Simulation summary

[PBEsol] Sc4Pd3PtZn2 (Cm): B0 = 122 GPa
[PBEsol] Ca₆ZrSe₈ (Fm3̄m): B0 = 46 GPa
[PET-OMAD-S (machine-learned potential)] Zn₂GeSiSb₃P (P1): B0 = 58 GPa
[PBEsol] RbBiTe₂ (R3̄m): B0 = 28 GPa